First-principles data

1. CO2 (R-3c), at 4 GPa: DFT-LDA computed E$_{g}$ (direct) 6.655 eV
2. zirconium niobium selenide ZrNbSe$_{4}$ (#10): vdW-DF (remark: doubtful: it includes the strain energy of another functional's geometry) formation energy from the elements -1.07 eV atom⁻¹